Calculated properties

Q: What does r²SCAN give for a LaRhSn(10-10) slab (#189) (La termination above Rh)?
A: The tensile surface stress averaged over directions is 1.0 N/m.

Task: estimate the r²SCAN result for a Pd3PtS4(100) slab (#84) (a half layer of Pd termination above Pd and 2 S).
Answer: tensile surface stress averaged over directions 0.2 N/m